First-principles data

compound	symmetry	experiment	functional	result
tetragonal O₁₀Rh₃V₂	No. 136	-	DFT-r2SCAN	V/N 10.1 Å3/atom
hexagonal HLi₃O₅W	No. 186	-	DFT-r2SCAN	modulus of rigidity 19 GPa; Young's modulus 49 GPa
rhombohedral bismuth ferrite	No. 161	density 8.33 g/cm³ (rhombohedral R3c, powder, X-ray density, XRD Rietveld)	r2SCAN+rVV10	D_calc 8.48 g/cm3; ΔE vs. competing phases -2 meV per atom; cohesive energy (E_coh) 4.75 eV atom⁻¹
Cs2HgTe	Fm-3m	-	r2SCAN+rVV10	formation enthalpy -0.94 eV atom⁻¹
triclinic Cu₄O₄Sn	No. 1	-	r2SCAN+rVV10	V/N 12.5 Å3/atom
triclinic F₉NO₃₃S₈Zr₆	No. 1	-	DFT-r2SCAN	formation enthalpy -2.26 eV atom⁻¹
rhombohedral CuO₃Ru	No. 161	-	DFT-r2SCAN	formation enthalpy -0.89 eV atom⁻¹
Ru2VO4F2	Pc	-	r2SCAN+U	V/N 11.0 Å3/atom
monoclinic Bi₂CdS₄	No. 12	-	r2SCAN+rVV10	magnetic moment per atom 0.00 μB per atom
hexagonal Al₂MnSi	No. 194	-	DFT-r2SCAN	incompressibility 132 GPa
monoclinic Cr₂Cu₅Ga₃	No. 11	-	DFT-r2SCAN	maximum on-site magnetic moment 3.31 μ_B; magnitude of the spin polarization at the Fermi level 0.00 %; magnetic energy difference ΔE = E_other − E_FM (lowest-energy other order) -250 meV per magnetic atom
orthorhombic AgBi₂O₆Sb	No. 60	-	PET-MAD, harmonic, on a structure that the potential relaxed and DFT didn't	wavenumber of the lowest-lying q = 0 optical phonon computed with an ML potential (negative for an unstable mode) 28 cm⁻¹; highest zone-centre mode wavenumber from an ML force field neglecting LO/TO splitting 709 cm⁻¹; lowest cell-doubling zone-boundary phonon frequency (MLIP, imaginary modes shown as negative) 23 cm⁻¹; wavenumber of the largest imaginary mode from a machine-learned force field (written as negative, 0 if absent) 0 cm⁻¹; highest phonon frequency from a machine-learned interatomic potential 715 cm⁻¹; MLIP-predicted mean phonon wavenumber 293 cm⁻¹
monoclinic MoO₅Sc₂	No. 15	-	DFT-r2SCAN	calculated minimum direct energy gap 0.28 eV
rhombohedral BaGa₂O₆Ti	No. 160	-	DFT-r2SCAN	D_calc 5.94 g/cm3; ΔE vs. competing phases 21 meV per atom; cohesive energy (E_coh) 5.67 eV atom⁻¹
monoclinic AlIrO₃	No. 7	-	DFT-r2SCAN	D_calc 9.01 g/cm3; ΔE vs. competing phases 90 meV per atom; cohesive energy (E_coh) 5.84 eV atom⁻¹; total density of states (TDOS) at E_F 0.28 per eV per atom
orthorhombic AsGeSbSe₅	No. 33	-	r2SCAN+rVV10	magnetic moment per atom 0.00 μB per atom